Computed values

At the DFT-HSE06 level, NaS2Se2SnSr4 (P-42m) shows a calculated electronic band gap of 0.00 eV.
According to DFT-r2SCAN, HgNi (Pm-3m) has a calculated electronic band gap of 0.00 eV.